Computed values

| crystal | space group | functional | DOS(E$_F$) (with SOC) [per eV per atom] |
|---|---|---|---|
| W$_2$Mo | #164 | DFT-r2SCAN | 0.42 |
| Sc$_2$ZrNiAu$_2$Al$_3$ | #38 | DFT-r2SCAN | 0.57 |
| SrPdAuGa$_2$ | #129 | DFT-r2SCAN | 0.38 |
| Pd$_8$Pt$_2$Sb | #12 | DFT-r2SCAN | 0.94 |